Simulation summary

## monoclinic zirconia, substitutional C on the O site, on the O site with 4 Zr neighbours at a mean 2.21 Å, net spin 0 μB at charge 0 and 1 μB at charge -1, in a metastable form at charge 0
r2SCAN results
remark: one charge is never the lowest (negative U); a lower electronic state was found; one vibration describes it poorly; from an extrapolated curve; such values missed their lab check
Huang-Rhys parameter for charge state -1, from the relaxed geometry of charge state 0: 97